B3AlPSb3 (space group R3m)
functional: DFT (PBEsol)
density of electronic states g(E) within roughly 0.2 eV on either side of the Fermi level: 0.252 states/eV per atom

rhombohedral perovskite KNbO3
functional: r2SCAN+D3(BJ)-ATM
static k value: 37.1
measured: KNbO3 (Amm2): static permittivity = 700 (293 K, approximate value)

cubic NbIrCoAl (space group F-43m)
functional: r2SCAN meta-GGA
density ρ: 10.71 g/cm^3
mean nearest-neighbour (NN) spacing: 2.653 Å
cell parameter a: 6.128 Å
average nearest-neighbor distance at the 8-coordinate Nb site: 2.653 Å

tetragonal Ir3Si2Al (space group P4/mmm)
functional: r2SCAN+SOC
density of electronic states g(E) within roughly 0.2 eV on either side of the Fermi level: 0.237 states/eV per atom

monoclinic Fe2NiB2 (space group P2/m)
functional: HSE06 hybrid DFT
volume per atom: 9.1 A^3/atom

rhombohedral Li2TiTeO6 (space group R3)
functional: DFT (PBEsol)
static k value: 15.3

cubic CdO2 (space group Pa-3), -1.2% biaxial strain in the (110) plane
functional: r2SCANh+SOC
calculated minimum direct band gap: 2.885 eV
strain energy E_s: 1.916 meV/atom
average of the two in-plane principal stresses (tension taken as positive): -2.054 GPa

AlB2-type ScB2 (space group P6/mmm)
functional: HSE06 hybrid DFT
remark: doubtful: it includes the strain energy of another functional's geometry
E_f: -0.91 eV atom⁻¹
measured: formation enthalpy = -63.3 kcal/mol (298 K)